Computed values

Task: estimate the PBEsol result for SnFeRu₂ (#225).
Answer: lattice constant a 6.148 angstrom, density 10.77 g/cm^3, mean NN distance 2.662 angstrom, shortest Ru–X distance (X in the first shell) 2.662 angstrom and largest Ru–ligand distance in the first coordination shell 2.662 angstrom
As measured, it has a = 6.2 Å (Heusler, 298 K).

Task: estimate the r2SCAN result for CrMnY₂O₆ (#187).
Answer: calculated bandgap energy 0.00 eV

Task: estimate the optB86b-vdW result for Hf₂Ti₃C₂N₃ (#139).
Answer: N(E) within ~0.2 eV of EF 0.364 states/eV per atom

Q: What does PBEsol give for Ga₄SbP₃As₂ (#8) (-1% biaxial strain in the (001) plane)?
A: The largest Ga–ligand distance in the first coordination shell is 2.486 angstrom and the out-of-plane strain ε⊥ for the (001) orientation is 0.877 %.

Task: estimate the PBE result for Al₂Ni₉Ge (#123) (+2.25% biaxial strain in the (100) plane) (remark: doubtful).
Answer: N(E) within ~0.4 eV of EF 0.812 states/eV per atom

Task: estimate the PBE result for SnSi₂Se₆ (#5).
Answer: density 4.144 g/cm^3, mean NN distance 2.341 angstrom, lattice constant a 11.66 angstrom, lattice parameter b 6.031 angstrom, c-axis lattice parameter 7.402 angstrom and β (conventional cell) 92.75 degrees

Q: What does PBE give for ZnCdSSe (#156) (-1% biaxial strain in the (0001) plane)?
A: The strain energy Es is 1.822 meV/atom and the average in-plane stress (σxx + σyy)/2 (tensile > 0) is -1.030 GPa.

Task: estimate the rVV10 result for In₂B₃As₅ (#42) (at 0.5 GPa).
Answer: calculated bandgap energy 0.00 eV